Computed values

[r²SCAN] UOs2(10-10) surface (space group P6_3/mmc), 4.7 Å thick film: γ_surf = 2.6 J m⁻²
[HSE06] Ba8Pt3Pd2(110) surface (space group C2/m), 22.9 Å thick film (remark: doubtful: it includes the strain energy of another functional's geometry): γ_surf = 0.4 J m⁻²
[MEAM (force field)] V2Pd3(110) surface (space group I4/mmm), 5.7 Å thick film: γ_surf = 2.3 J m⁻²
[PBEsol] YCo4Sn6 (space group I-42m), (001) surface, 13.9 Å film: γ_surf = 1.1 J m⁻²